Computed values

Calculations on a surface Al atom (bonded to 4 O; 2.4 Å below the adsorbate-free surface's top heavy atom) beside reacted ZnEt2 (split into C2H5Zn (on O) and C2H5 (on Al)) on Al$_2$O$_3$ (amorphous, bare surface) (areal coverage of 0.90 per square nanometer) with r2SCAN ΔSCF on r2SCAN+rVV10 geometries (remark: its lab check passed, but had no case like this; one small patch, and a learned potential made the glass; other products may be lower) yield a core-level Al 2p3/2 binding-energy shift (relative to the substrate's own line) of 0.36 eV, an initial-state part of the Al 2p3/2 shift (relative to the substrate's own line) of 0.33 eV and a final-state (screening) part of the Al 2p3/2 shift (relative to the substrate's own line) of 0.03 eV.